## Mg2AgGaSe2S2 in #42
HSE results
theoretical band gap: 2.89 eV

## TaMo2S3Se3 in #8, ultrathin sheet, 1 layer
HISS results
theoretical band gap: 0.00 eV

## vanadium phosphide in #109
DFT-LDA results
theoretical band gap: 0.00 eV

## Hf3Co2Au3(10-10) surface in #189, 12.0 Å film
GGA-PBEsol results
theoretical band gap: 0.00 eV